{"compound": "Ca2CuO3", "space_group": "No. 71", "system": "substitutional tin on the calcium site, 1 of 10 replaced", "method": "HSE", "density of states within about 0.4 eV of the Fermi level [states/eV per atom]": 0.104}
{"compound": "LuHOSe", "space_group": "No. 11", "method": "B3PW91", "theoretical band gap [eV]": 3.6}
{"compound": "K3Ir2O6", "space_group": "No. 148", "system": "neutral iridium vacancy (site 1 of 3), 44-atom cell, μi = μi(pure element)", "method": "PET-OMat-S (machine-learned potential)", "formation energy [eV]": 2.2}
{"compound": "CsRbKCdF5", "space_group": "Imm2", "method": "DFT-LDA", "remark": "doubtful: it includes the strain energy of another functional's geometry", "energy of mixing from CsK2CdF5 and CsRb2CdF5 in the Immm structure [meV/atom]": 2.844}